Simulation summary

Crystal & Symmetry & Case & Method & Remark & Result \\
\hline
Ta4B3Sn & P63/mmc, no. 194 & neutral tantalum vacancy defect (3-fold site), simulation box of 48 atoms & HSE06 & - & density of states within about 0.4 eV of the Fermi level 0.202 states/eV per atom \\
HfTa2NbC4 & Pmm2 & neutral Ta vacancy (site 1 of 2), 32-atom cell & HSE06 & doubtful & density of states within about 0.4 eV of the Fermi level 0.199 states/eV per atom \\
ZrPd5As & P4/mmm, no. 123 & neutral arsenic vacancy defect, simulation box of 28 atoms & HSE06 & - & density of states within about 0.4 eV of the Fermi level 0.194 states/eV per atom \\
Hf3Cu & P4/mmm & Ni substituting for Cu, 1 in 8 & LDA & - & density of states within about 0.4 eV of the Fermi level 0.902 states/eV per atom \\
Y4GaTeSe2 & P2/m, no. 10 & - & LDA & - & density of states within about 0.4 eV of the Fermi level 0.392 states/eV per atom \\
Ta6W & C2/m, no. 12 & - & r2SCAN & - & density of states within about 0.4 eV of the Fermi level 1.099 states/eV per atom \\
HfSnTaSe6 & R3, no. 146 & - & HSE12 & - & density of states within about 0.4 eV of the Fermi level 0.164 states/eV per atom \\
Ga2Mg3Bi3 & Fmmm, no. 69 & - & HSE06 & doubtful & density of states within about 0.4 eV of the Fermi level 0.385 states/eV per atom \\
Ga3AlN2P2 & R3m & C substituting for N (next to 4 Ga), 25% C & LDA & - & density of states within about 0.4 eV of the Fermi level 0.156 states/eV per atom \\
Ti6HfCN6 & R3m, no. 160 & substitutional oxygen on the nitrogen site (site 6 of 6), dopant: O, 16.7% & r2SCAN & - & density of states within about 0.4 eV of the Fermi level 0.417 states/eV per atom \\
SrRu2GeAs & I4mm, no. 107 & neutral arsenic vacancy defect, simulation box of 25 atoms & r2SCAN & - & density of states within about 0.4 eV of the Fermi level 0.503 states/eV per atom \\
Pt2Co3Ni2Al7 & P2/m & - & BEEF-vdW & - & density of states within about 0.4 eV of the Fermi level 0.461 states/eV per atom; spin polarisation near the Fermi level -10.53 %; largest spin moment on one atom 0.767 μB \\
WVS3Se & P3m1 & - & vdW-DF-cx & - & density of states within about 0.4 eV of the Fermi level 0.316 states/eV per atom; spin polarisation near the Fermi level -14.79 %; largest spin moment on one atom 0.713 μB \\
Ru2Al3 & I4/mmm, no. 139 & substitutional lithium on the aluminum site (next to 6 Al and 8 Ru), substitution level 1/15 & AM05 & - & density of states within about 0.4 eV of the Fermi level 0.483 states/eV per atom \\
Ca4Mg2Co3Rh & C2 & - & r2SCAN & - & density of states within about 0.4 eV of the Fermi level 0.775 states/eV per atom; spin polarisation near the Fermi level -44.72 %; largest spin moment on one atom 1.602 μB; energy of mixing from Ca2MgRh2 and Ca2MgCo2 in the Immm structure -2.042 meV/atom \\
TaW3S2Se6 & Pmm2, no. 25 & substitutional bromine on the selenium site (site 1 of 3), substitution level 1/12 & r2SCAN & - & density of states within about 0.4 eV of the Fermi level 0.243 states/eV per atom \\
TiCr2 & Fd-3m & Cd substituting for Ti, 1 in 8 & PBEsol & - & density of states within about 0.4 eV of the Fermi level 0.854 states/eV per atom \\
TaWMoP3 & P-6m2, no. 187 & substitutional zirconium on the tantalum site (site 1 of 2), substitution level 1/6 & SCAN+rVV10 & - & density of states within about 0.4 eV of the Fermi level 0.403 states/eV per atom \\
Mg3Hf3Zr & P63/m, no. 176 & neutral hafnium vacancy defect, simulation box of 28 atoms & HSE06 & - & density of states within about 0.4 eV of the Fermi level 0.655 states/eV per atom \\
ZrCo3Ni3Ge6 & P31m, no. 157 & - & LDA & - & density of states within about 0.4 eV of the Fermi level 0.694 states/eV per atom \\
HfNb7C6Si2 & P3m1 & - & PBEsol & - & density of states within about 0.4 eV of the Fermi level 0.397 states/eV per atom \\
ZrNb3C2N2 & P4/mmm, no. 123 & substitutional titanium on the zirconium site, substitution level 1/4 & PBEsol & - & density of states within about 0.4 eV of the Fermi level 0.388 states/eV per atom \\
Mg3Zn2Sn & P4/mmm & - & BLYP & doubtful & density of states within about 0.4 eV of the Fermi level 0.335 states/eV per atom \\
Co8Ge & I4/mmm, no. 139 & - & r2SCAN+rVV10 & - & density of states within about 0.4 eV of the Fermi level 0.781 states/eV per atom; spin polarisation near the Fermi level -64.12 %; largest spin moment on one atom 1.864 μB \\